Computed values

formula & symmetry & system & theory & remark & result \\
\hline
Cl6 Na2 Pb1 Sr1 & R3 & H(i)⁰, 40-atom supercell & PBEsol & - & total magnetic moment per cell 1 μ_B; maximum local spin moment 0.307 μ_B \\
N3 Ti2 Zr1 & P-3m1 & V(Zr)⁰, 48-atom supercell & r2SCAN & - & density of electronic states g(E) within roughly 0.4 eV on either side of the Fermi level 0.361 states/eV per atom \\
Ca1 Si2 Zn2 & I4/mmm & Al(Si), on 1 of 10 sublattice sites & PBEsol & - & density of electronic states g(E) within roughly 0.4 eV on either side of the Fermi level 0.214 states/eV per atom \\
Mo1 N1 Ta1 & P4/nmm & In(Mo), on 1 of 8 sublattice sites & MACE-MPA-0 (machine-learned potential) & - & substitutional energy 2.0 eV \\
Pd4InGa5 & Cm & - & SevenNet-l3i5 (machine-learned potential) & - & compression modulus 98 GPa \\
Bi2 In3 S6 Sb1 & Cm & - & r2SCAN+rVV10 & - & ΔEf -0.4 eV/atom \\
Mn2 Si1 Y1 (11-20) & R3m & 5.8 Å thin film & PBEsol & doubtful & average nearest-neighbour interatomic distance 2.404 Å; extent of the slab's atomic coordinates along the surface normal 4.159 Å; minimum atomic pair distance r_min 2.180 Å \\
HfGe2 (hafnium digermanide) & C2/c & Zr(Hf), on 1 of 10 sublattice sites & optPBE-vdW & doubtful: it includes the strain energy of another functional's geometry & substitutional energy -0.4 eV \\